Computed values

PET-MAD-S 1.6 (machine-learned potential) run on Cd1 Mg6 Zn3 [Cm, #8] (remark: doubtful: the cell and its end members may not have kept one structure) finished: mixing energy relative to Mg3Zn2 and Mg3Cd2 in the Immm structure = 6.603 meV atom⁻¹
r2SCAN run on Mg3ZnCd [Cm] (remark: doubtful: the cell and its end members may not have kept one structure) finished: mixing energy relative to Mg3Zn2 and Mg3Cd2 in the Immm structure = 10.51 meV atom⁻¹
PET-MAD-S 1.6 (machine-learned potential) run on Mg6ZnCd3 [Cm] (remark: doubtful: the cell and its end members may not have kept one structure) finished: mixing energy relative to Mg3Zn2 and Mg3Cd2 in the Immm structure = 7.660 meV atom⁻¹